Computed values

Calculations on natisite-type Li<sub>2</sub>TiSiO<sub>5</sub> with the Bethe-Salpeter equation (on r2SCAN's bands) yield a BSE binding energy of the lowest singlet exciton of 1.656 eV, an energy of the first bright exciton relative to the lowest singlet exciton of 457 meV, an offset above S<sub>1</sub> of the lowest singlet exciton that is not optically dark of 457 meV, a first bright exciton's total oscillator strength of 1.54 per nm³, a f<sub>osc</sub> (first bright exciton, optimal polarization) of 2.3 per nm³ and an exciton singlet–triplet splitting of 308.2 meV.

With the Bethe-Salpeter equation (on r2SCAN's bands), we obtain for CsBaCl<sub>3</sub> (space group Pnma) (gap: HSE06) a BSE binding energy of the lowest singlet exciton of 1.269 eV, an energy of the first bright exciton relative to the lowest singlet exciton of 227 meV, a first bright exciton's total oscillator strength of 0.39 per nm³, a f<sub>osc</sub> (first bright exciton, optimal polarization) of 1.2 per nm³ and an exciton singlet–triplet splitting of 83.9 meV.

With the Bethe-Salpeter equation (on r2SCAN's bands), we obtain for Rb<sub>2</sub>CuTaS<sub>4</sub> (space group Fddd) a BSE binding energy of the lowest singlet exciton of 1.218 eV, an energy of the first bright exciton relative to the lowest singlet exciton of 373 meV, an offset above S<sub>1</sub> of the lowest singlet exciton that is not optically dark of 0.000 meV, a first bright exciton's total oscillator strength of 0.13 per nm³, a f<sub>osc</sub> (first bright exciton, optimal polarization) of 0.4 per nm³ and an exciton singlet–triplet splitting of 231.5 meV.

Calculations on wulfenite (PbMoO<sub>4</sub>) with the Bethe-Salpeter equation (on r2SCAN's bands) yield a BSE binding energy of the lowest singlet exciton of 0.532 eV, an energy of the first bright exciton relative to the lowest singlet exciton of 0.000 meV, a first bright exciton's total oscillator strength of 4.32 per nm³, a f<sub>osc</sub> (first bright exciton, optimal polarization) of 6.5 per nm³ and an exciton singlet–triplet splitting of 129.8 meV.

Calculations on Cs2TlYI6 (space group Fm-3m) with the Bethe-Salpeter equation (on r2SCAN's bands) yield a BSE binding energy of the lowest singlet exciton of 0.654 eV, an energy of the first bright exciton relative to the lowest singlet exciton of 161 meV, an offset above S<sub>1</sub> of the lowest singlet exciton that is not optically dark of 161 meV, a first bright exciton's total oscillator strength of 0.36 per nm³, a f<sub>osc</sub> (first bright exciton, optimal polarization) of 0.4 per nm³ and an exciton singlet–triplet splitting of 131.0 meV.

Experimentally, TiO2 (rutile, P42/mnm) has an exciton binding energy of 4 meV. With the Bethe-Salpeter equation (on r2SCAN's bands), we obtain for TiO<sub>2</sub> (space group Pbcn) a BSE binding energy of the lowest singlet exciton of 0.348 eV, an energy of the first bright exciton relative to the lowest singlet exciton of 199 meV, an offset above S<sub>1</sub> of the lowest singlet exciton that is not optically dark of 166 meV, a first bright exciton's total oscillator strength of 0.57 per nm³, a f<sub>osc</sub> (first bright exciton, optimal polarization) of 1.7 per nm³ and an exciton singlet–triplet splitting of 24.4 meV.

With the Bethe-Salpeter equation (on r2SCAN's bands), we obtain for Li<sub>3</sub>AuO<sub>3</sub> (space group C2/m) a BSE binding energy of the lowest singlet exciton of 1.814 eV, an energy of the first bright exciton relative to the lowest singlet exciton of 1124 meV, a first bright exciton's total oscillator strength of 0.16 per nm³, a f<sub>osc</sub> (first bright exciton, optimal polarization) of 0.5 per nm³ and an exciton singlet–triplet splitting of 417.7 meV.

Calculations on CsRbTe (space group Pnma) (gap: HSE06) with the Bethe-Salpeter equation (on r2SCAN's bands) yield a BSE binding energy of the lowest singlet exciton of 0.334 eV and an energy of the first bright exciton relative to the lowest singlet exciton of 88 meV.